Computed values

Mg3Ag2Ga9(1 0 0) surface [C2/m], 12.0 Å thick film by WC (remark: doubtful: it includes the strain energy of another functional's geometry) → specific surface energy 0.84 J/m2
L12 Mn3Sb by rev-vdW-DF2 → total magnetic moment per atom 2.29 μB/atom
Mn2Ni3Si [P63/mmc], Sn substituting for Si, 1 in 6 by hybrid DFT (HSE06) → average DOS within approximately ±0.4 eV of the Fermi level 0.322 states/eV per atom, spin polarization near E_F 3.35 %, total spin moment per cell 56.52 μB, maximum spin magnetic moment on a single atom 4.256 μB
K2Zn2ScInCl12 [C2] by PET-MAD-S 1.6 (machine-learned potential) → transverse sound velocity v_t of the polycrystalline aggregate 1.892 km/s, θ_D^el 207.5 K
antipolar orthorhombic ZrO2 by DFT (PBEsol) → calculated bandgap energy 3.74 eV; vs experimental value: ZrO2 (phase not stated): band gap = 5.8 eV (gate oxide)
delta′-Ti2N [I4_1/amd], sulfur-for-nitrogen substitution, substituted fraction x = 1/10 by hybrid DFT (HSE06) → ΔE_sub 2.66 eV
ScHf2Cu9 [C2/m], gold-for-copper substitution (site 3 of 3), substituted fraction x = 1/27 by DFT (r2SCAN) → average DOS within approximately ±0.4 eV of the Fermi level 0.751 states/eV per atom
In3GaAs2Sb2(1 0 0) surface [C2/m], 6.7 Å thick film by DFT (r2SCAN) (remark: doubtful: it includes the strain energy of another functional's geometry) → specific surface energy 0.66 J/m2
AgSn4Sb5(1 1 0) surface [I4/mmm], 12.0 Å thick film by DFT (PBEsol) (remark: doubtful) → average DOS within approximately ±0.2 eV of the Fermi level 0.457 states/eV per atom
ZrWGe [Pnma] by DFT (PBEsol) → bulk modulus K 192 GPa
gamma′-TiCo3, germanium-for-cobalt substitution, substituted fraction x = 1/24 by PET-OMat-S (machine-learned potential) → ΔE_sub -0.72 eV
MoNi5 [Cmmm] by HSE03 → average DOS within approximately ±0.4 eV of the Fermi level 0.666 states/eV per atom